Compound  Symmetry  Functional  Result
Y3Pt  Pnma  r2SCAN  magnetization 0.059 T; spin polarization P at the Fermi energy 15 %
C8H3ClN3OS4  Pna2_1  r2SCAN+rVV10  magnetization 0.041 T; spin polarization P at the Fermi energy 69 %
BaGdSi4N7  P63mc  r2SCAN  magnetization 0.51 T
ScZr4Co5  P4/mmm  r2SCAN  magnetization 0.30 T; spin polarization P at the Fermi energy 58 %
CsNp2Se6  C2/m  r2SCAN+rVV10  magnetization 0.29 T; spin polarization P at the Fermi energy 100 %
Rb5Pu3O12  P-62m  r2SCAN  magnetization 0.15 T; spin polarization P at the Fermi energy 100 %
CaYNiS3  Cmcm  r2SCAN  magnetization 0.095 T; spin polarization P at the Fermi energy -100 %
Cu3Co3Te2O16  P1  r2SCAN+U  magnetization 0.045 T